Simulation summary

Q: What does r2SCAN give for the Mössbauer hyperfine parameters of 99Ru in RuPtGaAl in F-43m?
A: The Ru Mössbauer shift δ (w.r.t. Ru metal) is -0.66 mm/s and the eQV_zz(Ru) is 0.00 mm/s.